Calculated properties

Al2CO (Pna21) by DFT (r2SCAN) -> conduction-band density of states effective mass 0.29 m0, effective electron mass mn* in the direction of lowest mass 0.28 m0, maximum directional electron effective mass 0.33 m0, interband spacing to the next-higher band at the electron band edge 1.48 eV, hole density-of-states effective mass 2.45 m0, hole effective mass in the lightest direction 0.76 m0
InBr (Fm-3m) by DFT (r2SCAN) -> conduction-band density of states effective mass 0.72 m0, effective electron mass mn* in the direction of lowest mass 0.29 m0, maximum directional electron effective mass 0.29 m0, interband spacing to the next-higher band at the electron band edge 2.03 eV, hole density-of-states effective mass 0.73 m0, hole effective mass in the lightest direction 0.30 m0
alpha-Hg2MoO4 by r2SCAN+rVV10 -> conduction-band density of states effective mass 0.95 m0, effective electron mass mn* in the direction of lowest mass 0.25 m0, maximum directional electron effective mass 1.17 m0, interband spacing to the next-higher band at the electron band edge 0.63 eV, hole density-of-states effective mass 1.42 m0, hole effective mass in the lightest direction 0.58 m0
TlSeH (P21/m) by DFT (r2SCAN) -> conduction-band density of states effective mass 0.31 m0, effective electron mass mn* in the direction of lowest mass 0.25 m0, maximum directional electron effective mass 0.40 m0, interband spacing to the next-higher band at the electron band edge 0.42 eV, hole density-of-states effective mass 0.58 m0, hole effective mass in the lightest direction 0.26 m0